compound  case  theory  remark  binding energy per atom relative to isolated adatoms (positive = bound) [eV]  E/atom above the bulk metal [eV]  binding energy per atom relative to free atoms (positive = bound) [eV]
4-atom W cluster on TiN(111) terminated by a complete O layer at the positions of the next N layer  lowest form found, unreacted with the surface  r2SCAN+rVV10  this method missed its lab check; an idealized termination  1.06  3.42  4.93